DFT results

wurtzite AlN doped with 33.3% Gd on the cation sites, (0001) film, +1% biaxial strain, one Al32Gd16N48 SQS, single-domain by PBEsol (remark: not checked against measurements) -> elastic stiffness coefficient c11 (Voigt notation) 229 GPa, elastic stiffness coefficient c12 (Voigt notation) 119 GPa, elastic stiffness coefficient c13 (Voigt notation) 113 GPa, elastic stiffness coefficient c33 (Voigt notation) 210 GPa, elastic stiffness coefficient c44 (Voigt notation) 71 GPa
wurtzite GaN doped with 33.3% La on the cation sites, (0001) film, -3% biaxial strain, one Ga32La16N48 SQS, single-domain by PBEsol (remark: not checked against measurements) -> elastic stiffness coefficient c11 (Voigt notation) 193 GPa, elastic stiffness coefficient c12 (Voigt notation) 113 GPa, elastic stiffness coefficient c13 (Voigt notation) 96 GPa, elastic stiffness coefficient c33 (Voigt notation) 216 GPa, elastic stiffness coefficient c44 (Voigt notation) 31 GPa
wurtzite GaN with Lu on 33.3% of the cation sites, (0001) film at -1% biaxial strain, one quasi-random Ga32Lu16N48 cell, single domain by r2SCAN (remark: not checked against measurements) -> elastic stiffness coefficient c11 (Voigt notation) 266 GPa, elastic stiffness coefficient c12 (Voigt notation) 136 GPa, elastic stiffness coefficient c13 (Voigt notation) 121 GPa, elastic stiffness coefficient c33 (Voigt notation) 243 GPa, elastic stiffness coefficient c44 (Voigt notation) 65 GPa
erbium-doped HfO2 in the polar Pca2_1 phase, Er on 6.25% of cation sites with compensating V_O on 1.56% of O sites, biaxially strained (-2%) (111) film, one Hf30Er2O63 special quasi-random supercell, monodomain state, direction 1 the long axis and direction 3 the polar axis, with P measured from fluorite by r2SCAN+rVV10 (remark: not checked against measurements) -> elastic stiffness coefficient c11 (Voigt notation) 434 GPa, elastic stiffness coefficient c22 (Voigt notation) 414 GPa, elastic stiffness coefficient c33 (Voigt notation) 403 GPa, elastic stiffness coefficient c23 (Voigt notation) 143 GPa, elastic stiffness coefficient c13 (Voigt notation) 145 GPa, elastic stiffness coefficient c12 (Voigt notation) 184 GPa
wurtzite GaN doped with 33.3% Sc on the cation sites, (0001) film, +2% biaxial strain, one Ga32Sc16N48 SQS, single-domain by r2SCAN (remark: not checked against measurements) -> elastic stiffness coefficient c11 (Voigt notation) 267 GPa, elastic stiffness coefficient c12 (Voigt notation) 123 GPa, elastic stiffness coefficient c13 (Voigt notation) 114 GPa, elastic stiffness coefficient c33 (Voigt notation) 192 GPa, elastic stiffness coefficient c44 (Voigt notation) 88 GPa
polar orthorhombic (Pca21) HfO2 with Fe on 6.25% of the cation sites and compensating vacancies on 1.56% of the O sites, stress-free, one quasi-random Hf30Fe2O63 cell, single domain, axis 1 the long one and 3 along the polarization as counted from fluorite by LDA (remark: not checked against measurements) -> elastic stiffness coefficient c11 (Voigt notation) 381 GPa, elastic stiffness coefficient c22 (Voigt notation) 391 GPa, elastic stiffness coefficient c33 (Voigt notation) 389 GPa, elastic stiffness coefficient c23 (Voigt notation) 131 GPa, elastic stiffness coefficient c13 (Voigt notation) 117 GPa, elastic stiffness coefficient c12 (Voigt notation) 149 GPa
Ge-substituted Pca2₁ Hf0.5Zr0.5O2, 3.12% of cation sites, zero external stress, one Zr16Hf15GeO64 SQS supercell, one domain, index 1 for the long axis and 3 for the polar axis, pointing along P relative to fluorite by r2SCAN+rVV10 (remark: not checked against measurements) -> elastic stiffness coefficient c11 (Voigt notation) 363 GPa, elastic stiffness coefficient c22 (Voigt notation) 395 GPa, elastic stiffness coefficient c33 (Voigt notation) 391 GPa, elastic stiffness coefficient c23 (Voigt notation) 131 GPa, elastic stiffness coefficient c13 (Voigt notation) 108 GPa, elastic stiffness coefficient c12 (Voigt notation) 139 GPa
polar orthorhombic (Pca21) Hf0.5Zr0.5O2 with Fe on 18.8% of the cation sites and compensating vacancies on 4.69% of the O sites, stress-free, one quasi-random Hf13Zr13Fe6O61 cell, single domain, axis 1 the long one and 3 along the polarization as counted from fluorite by r2SCAN (remark: not checked against measurements; an electronic state is unsure) -> elastic stiffness coefficient c11 (Voigt notation) 308 GPa, elastic stiffness coefficient c22 (Voigt notation) 354 GPa, elastic stiffness coefficient c33 (Voigt notation) 348 GPa, elastic stiffness coefficient c23 (Voigt notation) 118 GPa, elastic stiffness coefficient c13 (Voigt notation) 98 GPa, elastic stiffness coefficient c12 (Voigt notation) 127 GPa
wurtzite AlN doped with 8.33% Sc on the cation sites, fully relaxed, single Al44Sc4N48 SQS, single domain by LDA -> elastic stiffness coefficient c11 (Voigt notation) 368 GPa, elastic stiffness coefficient c12 (Voigt notation) 148 GPa, elastic stiffness coefficient c13 (Voigt notation) 124 GPa, elastic stiffness coefficient c33 (Voigt notation) 315 GPa, elastic stiffness coefficient c44 (Voigt notation) 110 GPa
Ti-substituted Pca2₁ HfO2, 18.8% of cation sites, zero external stress, one Hf26Ti6O64 SQS supercell, one domain, index 1 for the long axis and 3 for the polar axis, pointing along P relative to fluorite by HSE06 (remark: not checked against measurements) -> elastic stiffness coefficient c11 (Voigt notation) 70 GPa, elastic stiffness coefficient c22 (Voigt notation) 348 GPa, elastic stiffness coefficient c33 (Voigt notation) 334 GPa, elastic stiffness coefficient c23 (Voigt notation) 91 GPa, elastic stiffness coefficient c13 (Voigt notation) -26 GPa, elastic stiffness coefficient c12 (Voigt notation) 27 GPa
wurtzite AlN with Ca on 8.33% of the cation sites and Hf on 8.33% of the cation sites, (0001) film at -2% biaxial strain, one quasi-random Al40Ca4Hf4N48 cell, single domain by LDA (remark: not checked against measurements) -> elastic stiffness coefficient c11 (Voigt notation) 346 GPa, elastic stiffness coefficient c12 (Voigt notation) 162 GPa, elastic stiffness coefficient c13 (Voigt notation) 128 GPa, elastic stiffness coefficient c33 (Voigt notation) 328 GPa, elastic stiffness coefficient c44 (Voigt notation) 85 GPa
ytterbium-doped ZrO2 in the polar Pca2_1 phase, Yb on 6.25% of cation sites with compensating V_O on 1.56% of O sites, zero external stress, one Zr30Yb2O63 SQS supercell, one domain, index 1 for the long axis and 3 for the polar axis, pointing along P relative to fluorite by HSE06 (remark: not checked against measurements) -> elastic stiffness coefficient c11 (Voigt notation) 338 GPa, elastic stiffness coefficient c22 (Voigt notation) 390 GPa, elastic stiffness coefficient c33 (Voigt notation) 390 GPa, elastic stiffness coefficient c23 (Voigt notation) 130 GPa, elastic stiffness coefficient c13 (Voigt notation) 102 GPa, elastic stiffness coefficient c12 (Voigt notation) 134 GPa
wurtzite AlN doped with 8.33% Gd on the cation sites, (0001) film, +2% biaxial strain, one Al44Gd4N48 SQS, single-domain by LDA (remark: not checked against measurements) -> elastic stiffness coefficient c11 (Voigt notation) 319 GPa, elastic stiffness coefficient c12 (Voigt notation) 120 GPa, elastic stiffness coefficient c13 (Voigt notation) 115 GPa, elastic stiffness coefficient c33 (Voigt notation) 273 GPa, elastic stiffness coefficient c44 (Voigt notation) 111 GPa
Te-substituted Pca2₁ Hf0.5Zr0.5O2, 6.25% of cation sites, zero external stress, one Hf15Zr15Te2O64 SQS supercell, one domain, index 1 for the long axis and 3 for the polar axis, pointing along P relative to fluorite by PBEsol (remark: not checked against measurements) -> elastic stiffness coefficient c11 (Voigt notation) 361 GPa, elastic stiffness coefficient c22 (Voigt notation) 367 GPa, elastic stiffness coefficient c33 (Voigt notation) 360 GPa, elastic stiffness coefficient c23 (Voigt notation) 125 GPa, elastic stiffness coefficient c13 (Voigt notation) 114 GPa, elastic stiffness coefficient c12 (Voigt notation) 147 GPa
Ce-substituted Pca2₁ HfO2, 6.25% of cation sites, biaxially strained (-3%) (111) film, one Hf30Ce2O64 special quasi-random supercell, monodomain state, direction 1 the long axis and direction 3 the polar axis, with P measured from fluorite by r2SCAN (remark: not checked against measurements) -> elastic stiffness coefficient c11 (Voigt notation) 438 GPa, elastic stiffness coefficient c22 (Voigt notation) 430 GPa, elastic stiffness coefficient c33 (Voigt notation) 415 GPa, elastic stiffness coefficient c23 (Voigt notation) 152 GPa, elastic stiffness coefficient c13 (Voigt notation) 147 GPa, elastic stiffness coefficient c12 (Voigt notation) 185 GPa
strontium-doped Hf0.5Zr0.5O2 in the polar Pca2_1 phase, Sr on 6.25% of cation sites with compensating V_O on 3.12% of O sites, zero external stress, one Hf15Zr15Sr2O62 SQS supercell, one domain, index 1 for the long axis and 3 for the polar axis, pointing along P relative to fluorite by r2SCAN+rVV10 (remark: not checked against measurements) -> elastic stiffness coefficient c11 (Voigt notation) 356 GPa, elastic stiffness coefficient c22 (Voigt notation) 347 GPa, elastic stiffness coefficient c33 (Voigt notation) 352 GPa, elastic stiffness coefficient c23 (Voigt notation) 115 GPa, elastic stiffness coefficient c13 (Voigt notation) 112 GPa, elastic stiffness coefficient c12 (Voigt notation) 138 GPa
o-HfO2 (Pca2₁, polar) with 3.12% of O sites vacant and uncompensated, film orientation: (111), biaxial strain: -2%, cell: Hf32O62, single domain, long axis: 1, polarization direction (fluorite reference): 3 by LDA (remark: not checked against measurements) -> elastic stiffness coefficient c11 (Voigt notation) 459 GPa, elastic stiffness coefficient c22 (Voigt notation) 413 GPa, elastic stiffness coefficient c33 (Voigt notation) 356 GPa, elastic stiffness coefficient c23 (Voigt notation) 140 GPa, elastic stiffness coefficient c13 (Voigt notation) 150 GPa, elastic stiffness coefficient c12 (Voigt notation) 199 GPa
polar o-ZrO2 co-doped on the cation sublattice with La (6.25%) and W (3.12%), zero external stress, one Zr29La2WO64 SQS supercell, one domain, index 1 for the long axis and 3 for the polar axis, pointing along P relative to fluorite by HSE06 (remark: not checked against measurements) -> elastic stiffness coefficient c11 (Voigt notation) 266 GPa, elastic stiffness coefficient c22 (Voigt notation) 360 GPa, elastic stiffness coefficient c33 (Voigt notation) 365 GPa, elastic stiffness coefficient c23 (Voigt notation) 122 GPa, elastic stiffness coefficient c13 (Voigt notation) 82 GPa, elastic stiffness coefficient c12 (Voigt notation) 101 GPa
wurtzite ZnO doped with 16.7% Mg on the cation sites, (0001) film, +1% biaxial strain, one Zn40Mg8O48 SQS, single-domain by r2SCAN+rVV10 (remark: not checked against measurements) -> elastic stiffness coefficient c11 (Voigt notation) 206 GPa, elastic stiffness coefficient c12 (Voigt notation) 124 GPa, elastic stiffness coefficient c13 (Voigt notation) 111 GPa, elastic stiffness coefficient c33 (Voigt notation) 188 GPa, elastic stiffness coefficient c44 (Voigt notation) 42 GPa
wurtzite GaN doped with 8.33% La on the cation sites, fully relaxed, single Ga44La4N48 SQS, single domain by HSE06 (remark: not checked against measurements) -> elastic stiffness coefficient c11 (Voigt notation) 309 GPa, elastic stiffness coefficient c12 (Voigt notation) 128 GPa, elastic stiffness coefficient c13 (Voigt notation) 103 GPa, elastic stiffness coefficient c33 (Voigt notation) 336 GPa, elastic stiffness coefficient c44 (Voigt notation) 84 GPa
wurtzite GaN doped with 16.7% B on the cation sites, (0001) film, +1% biaxial strain, one Ga40B8N48 SQS, single-domain by PBEsol (remark: not checked against measurements; linear only in small strains) -> elastic stiffness coefficient c11 (Voigt notation) 363 GPa, elastic stiffness coefficient c12 (Voigt notation) 121 GPa, elastic stiffness coefficient c13 (Voigt notation) 104 GPa, elastic stiffness coefficient c33 (Voigt notation) 371 GPa, elastic stiffness coefficient c44 (Voigt notation) 106 GPa
wurtzite Al0.67Sc0.33N with Lu on 8.33% of the cation sites, stress-free, one quasi-random Al28Sc16Lu4N48 cell, single domain by PBEsol (remark: not checked against measurements) -> elastic stiffness coefficient c11 (Voigt notation) 273 GPa, elastic stiffness coefficient c12 (Voigt notation) 148 GPa, elastic stiffness coefficient c13 (Voigt notation) 133 GPa, elastic stiffness coefficient c33 (Voigt notation) 166 GPa, elastic stiffness coefficient c44 (Voigt notation) 96 GPa
manganese-doped ZrO2 in the polar Pca2_1 phase, Mn on 6.25% of cation sites with compensating V_O on 3.12% of O sites, zero external stress, one Zr30Mn2O62 SQS supercell, one domain, index 1 for the long axis and 3 for the polar axis, pointing along P relative to fluorite by r2SCAN+rVV10 (remark: not checked against measurements) -> elastic stiffness coefficient c11 (Voigt notation) 341 GPa, elastic stiffness coefficient c22 (Voigt notation) 356 GPa, elastic stiffness coefficient c33 (Voigt notation) 362 GPa, elastic stiffness coefficient c23 (Voigt notation) 123 GPa, elastic stiffness coefficient c13 (Voigt notation) 108 GPa, elastic stiffness coefficient c12 (Voigt notation) 135 GPa
Pca21-phase HfO2 with Si on 6.25% of cation sites, the Si dopants taking adjacent cation planes normal to the polar phase's c axis in succession, fully relaxed Hf30Si2O64 supercell, single-domain, x_1 along the long axis and x_3 along P, with P referenced to fluorite by PBEsol (remark: not checked against measurements) -> elastic stiffness coefficient c11 (Voigt notation) 318 GPa, elastic stiffness coefficient c22 (Voigt notation) 372 GPa, elastic stiffness coefficient c33 (Voigt notation) 382 GPa, elastic stiffness coefficient c23 (Voigt notation) 129 GPa, elastic stiffness coefficient c13 (Voigt notation) 103 GPa, elastic stiffness coefficient c12 (Voigt notation) 127 GPa